Computed values

Formula	Method	Remark	Standard deviation over sites at the top of the valence band of the effective correlation energy U [eV]
self-trapped holes (peroxide, charge state +2) in amorphous In-Ga-O (In:Ga = 3:1)	HSE06 (relaxed in HSE06)	a learned potential made the glass; not checked against measurements, and a related check on crystals missed	0.37